DFT results

rev-vdW-DF2 gives H2O* dissociation to OH* + H* on F/Ir(211) with 14.6 F atoms/nm² (in-plane cell area 1.09 nm²) (remark: the layer has a lower arrangement that the search missed; the barrier may be too high, as the path starts above the reactants' lowest state; the layer rearranges into a higher form than its reference, and a lower one may exist) a d_TS(O-H), breaking bond of 1.61 angstrom, a TS imaginary mode frequency with a frozen slab (absolute value) of 718 cm⁻¹, a net Bader charge of the adsorbate at the transition state of -0.10 e and a ΔZPE‡ (forward) of -0.19 eV.